When the (001) surface of Tb2Mo3Si4 (P21/c) (ending in Tb over 2 Si) is calculated with r²SCAN, the work function is 3.4 eV.

When an oxygen–silicon divacancy in quartz (silica) (P3221) is calculated with HSE06, the binding energy (positive if they attract) (Fermi level at mid-gap) is 5.05 eV and the binding energy (positive if they attract) (between neutral defects) is 4.97 eV.

When a (001)-oriented surface of Ba2CaWN4 (Fddd) (terminated by Ba over Ca) is calculated with r²SCAN, the empty surface states below conduction bottom is 0.66 eV and the tensile surface stress averaged over directions is 0.2 N/m.

We ran r²SCAN on a (210)-oriented surface of Y3ZnN (Pm-3m) (terminated by a half-occupied layer of YZn over Y2N) and found that its work function is 2.9 eV.

We ran r²SCAN on a (0001)-oriented surface of 4H-germanium (terminated by Ge over Ge, pattern: 2 of 2 that end so) and found that its work function is 4.8 eV. Experimentally, Ge (diamond, Fd-3m) has a work function of 5 eV.

When a substitutional Si impurity at the B site in huntite-type YAB (site 9e at 0.56 0 0.5) is calculated with r2SCAN with HSE06 band edges (remark: further charges may be stable), the transition level above valence band (+1/-1) is 5.35 eV and the transition level below conduction band (+1/-1) is 2.02 eV.

When a (101)-oriented surface of melilite-type Ba2ZnGe2O7 (terminated by O (out of GeO) over Ba, 2 O, Ge (out of GeO) and ZnO, from the bulk band edges) is calculated with HSE06, the electron affinity is 1.6 eV.

When the (101) surface of SrAuSi3 (I4mm) (ending in half a plane of Si over Au) is calculated with r²SCAN, the work function is 4.5 eV.

When a substitutional Cl impurity at the Se site in SrTeSe2 (Pm) (site 2c at 0.51 0.25 0.14) is calculated with HSE06, the transition level above valence band (+1/0) is 0.94 eV and the transition level below conduction band (+1/0) is 0.00 eV.

We ran r²SCAN on Mg on B's site next to a vacancy of B in BN (F-43m) (remark: Mg_B–v_B(+1) can rearrange into a lower defect; the host may rearrange around Mg_B–v_B(+1); Mg_B–v_B can rearrange into a lower defect) and found that its binding energy (positive if they attract) (Mg_B(0) + v_B(+1) → Mg_B–v_B(+1)) is 0.90 eV.

When an Al-on-Ge antisite defect in CuAlGeS4 (I-4) is calculated with r2SCAN with HSE06 band edges (remark: further charges may be stable), the zero phonon line (electron capture at charge 0) is 2.33 eV, the relaxation energy (electron capture at charge 0) is 0.21 eV, the mean phonon energy (electron capture at charge 0) is 38 meV, the lower bound on the Huang Rhys factor (electron capture at charge 0) is 5.5, the classical barrier to nonradiative capture (electron capture at charge 0) is 5.42 eV and the emission peak if radiative (electron capture at charge 0) is 2.12 eV.

When a (101)-oriented surface of Sr3Ir2C (C2/c) (terminated by Sr over Ir) is calculated with r²SCAN, the outer atoms move out from slab middle (Sr) is 0.29 Å.

When a dilute Ni solute in ScTi2N3 (Immm) is calculated with r²SCAN (remark: it replaces Ti; with a chemical potential of -2.86 eV for the replaced atom), the heat of solution from its element is 1.37 eV.

We ran r2SCAN with HSE06 band edges on a substitutional Si impurity at the Al site in BaAl(BO3)F2 (BABF) (P-62c) (remark: further charges may be stable) and found that its transition level above valence band (+1/-1) is 6.44 eV and its transition level below conduction band (+1/-1) is 1.86 eV.

When a (12-1)-oriented surface of BaMgMnF7 (P21/c) (terminated by a half-occupied layer of F over a half-occupied layer of F and F, from the bulk band edges) is calculated with r2SCAN+U, the ionization energy is 7.5 eV.

We ran HSE06 on a substitutional P impurity at the Si site next to a Si vacancy in zinc-blende SiGe (an ordered alloy) (remark: P_Si–v_Si(+1) can rearrange into a lower defect; P_Si–v_Si can rearrange into a lower defect; P_Si(+1) can rearrange into a lower defect) and found that its binding energy (positive if they attract) (P_Si(+1) + v_Si(0) → P_Si–v_Si(+1)) is 0.14 eV.

When a (01-12)-oriented surface of CaGa2As2 (R-3m) (terminated by a half-occupied layer of Ca over Ga, from the bulk band edges) is calculated with HSE06, the electron affinity is 2.0 eV.

We ran r2SCAN with HSE06 band edges on a substitutional La impurity at the Ca site in Ca3HfZr2N6 (C2/m) (site 2a at 0 0 0) and found that its transition level below conduction band (+1/0) is 0.00 eV.

We ran r²SCAN on a (110)-oriented surface of TiNbC2 (P4/mmm) (terminated by TiNbC2 over TiNbC2) and found that its tensile surface stress averaged over directions is 3.7 N/m.

When interstitial He (He(i)) diffusion in corundum aluminum oxide (q = 0) is calculated with CCSD(T) embedded in RPA+ (remark: this method missed its lab check), the migration barrier (in all three dimensions) is 2.39 eV.

We ran DD-RSH-CAM on a H interstitial in HgCdTe2 (P3m1) and found that its transition level above valence band (+1/0) is 0.87 eV and its transition level below conduction band (+1/0) is 0.00 eV.

When a H interstitial in K4GeSe4 (P-43n) (in the growth that favours it most) is calculated with r2SCAN+rVV10 with HSE06 band edges, the formation energy with Fermi level in mid gap is 1.70 eV.

When Ho on Cd's site in CdPtGeO5 (C2/c) (in equilibrium with the phases into which the crystal would decompose) is calculated with r2SCAN with HSE06 band edges (remark: further charges may be stable), the formation energy with Fermi level at valence band top (charge +1) is 0.24 eV and the formation energy with Fermi level at valence band top (charge 0) is 1.99 eV.

We ran r²SCAN on a (100)-oriented surface of Zr4GeSi (P4/mcc) (terminated by a half-occupied layer of Ge over Zr) and found that its outer atoms move out from slab middle (Ge) is -0.14 Å.